First-principles data

formula & system & method & remark & Gibbs free energy rise ΔG (25 °C, between the two barrier-defining points of ωB97M-V) [kJ mol⁻¹] \\
\hline
the aqueous cleavage of the Si-Ge bond of SiF3-Ge(GeH3)3 (a cluster model of SiGe) by F⁻ & 3 further explicit waters, etchant at 1 mol/L, associative path & B3LYP-D4/C-PCM & this method missed its lab check; rough, as its top isn't a saddle; ωB97M-V's barriers for Ge and SiGe are far above those from measured etch rates & 40.0 \\
cleavage of the Si–N bond in the silicon nitride model cluster Si(NH2)3-N(SiH3)2 by aqueous OH⁻ in the presence of N(CH3)4⁺ & associative reaction path, 1 M etchant as a preformed complex, 3 added explicit waters & B3LYP-D4/C-PCM & this method missed its lab check; ωB97M-V's Si-N barriers are far below those from measured etch rates & 64.6 \\